- titanium trialuminide (space group #139): r²SCAN average interband ε₂ between 800 and 2500 nm 28
- Zr$_5$Si$_3$B (space group #193): r²SCAN average interband ε₂ between 800 and 2500 nm 23
- BaZr$_2$As$_2$O (space group #123): r²SCAN average interband ε₂ between 800 and 2500 nm 6.1
- Zr$_2$BS MAX phase: r²SCAN average interband ε₂ between 800 and 2500 nm 7.4